First-principles data

compound, space group, functional, remark, result
terbium iron gallium sulfide Tb3FeGaS7, #173, DFT (r2SCAN), -, m_h* (ab plane) 12 m₀; hole effective mass along c 1.8 m₀
In2ZnTeSe3, #1, r²SCAN+rVV10 shifted to the HSE06 gap, -, "computed absorption edge offset above E_g 0.15 eV; absorption threshold for vertical transitions at α = 10 μm⁻¹ 2.77 eV; linear absorption coefficient (direct transitions, 589 nm) 3.4 per μm; maximum theoretical PV efficiency for a 0.5-micrometer-thick absorber (direct absorption only) 25.1 %"
neodymium samarium chloride NdSmCl3, #12, r²SCAN+rVV10, 4f levels left out, energy above hull (E_hull) 0.0 meV per atom; volumetric mass density 4.79 g cm⁻³
francium chloride FrCl5, #12, r²SCAN+rVV10, -, V/N 30.8 Å^3/atom
Sc4Co2RhGa intermetallic, #166, DFT (r2SCAN), -, shear modulus μ 61.4 GPa; tensile modulus 154 GPa; ν 0.25; volumetric mass density 5.80 g cm⁻³; B 105 GPa; universal anisotropy 0.08
Nb4ZnSnC2, P-6m2, DFT (r2SCAN), -, mean Bader effective charge Q_B of Nb 1.27 e; mean Bader effective charge Q_B of Zn -0.65 e; mean Bader effective charge Q_B of Sn -0.66 e; mean Bader effective charge Q_B of C -1.89 e
LaNi2Ga intermetallic, #166, DFT (r2SCAN), -, average Bader volume per La atom 22.9 Å^3; average Bader volume per Ni atom 16.3 Å^3; average Bader volume per Ga atom 17.2 Å^3
Mg(IO3)2·4H2O, #14, r²SCAN+rVV10, -, electron effective mass along a direction 3° from [001] 1.1 m₀; electron effective mass along b 6.1 m₀; effective mass of conduction electrons along a direction inclined 3° to the reciprocal lattice vector a* 6.3 m₀